{"formula": "amorphous InGaZnO4 with 6.9 OH per nm²", "case": "surface Ga atom (bonded to 3 O, and to O of the adsorbate; 1.2 Å below the adsorbate-free surface's top heavy atom) beside intact adsorbed Si(OEt)4, coverage 0.86 per nm²", "xc": "HSE06 ΔSCF on r2SCAN+rVV10 geometries", "remark": "its lab check passed, but had no case like this; one small patch, and a learned potential made the glass; the surface is metastable, as it has a lower form; partly dissociated, with a bond stretched by over 18%; a bond of the surface opens", "Ga 2p3/2 chemical shift referenced to the substrate's own Ga 2p3/2 line [eV]": 0.52}
{"formula": "F/GaN(0001) at θ = 0.75 F per surface Ga", "case": "surface Ga atom (bonded to F and 3 N; 1.7 Å below the surface's top heavy atom; one of 3 alike)", "xc": "PBEsol ΔSCF on r2SCAN+rVV10 geometries", "remark": "its lab check passed, but had no case like this; the slab has an unscreened polarization field; the slab's own field lowers the top's lines by roughly 0.2 eV against the substrate's", "Ga 2p3/2 chemical shift referenced to the substrate's own Ga 2p3/2 line [eV]": -0.10}
{"formula": "SiO2(101) (α-cristobalite, single SiOH: 4.9 nm⁻²)", "case": "Ga atom (in C6H19GaN3; bonded to 3 N, and to O of the surface) of reacted Ga(NMe2)3 (turned into C6H19GaN3 (with H from the slab, on O)), adsorbed at a surface density of 0.61 × 10¹⁴ per cm²", "xc": "HSE06 ΔSCF on r2SCAN+rVV10 geometries", "remark": "not checked against measurements; other products may be lower", "core-level Ga 2p3/2 binding-energy shift (relative to Ga bonded to 3 N in gaseous Ga(NMe2)3) [eV]": 0.55}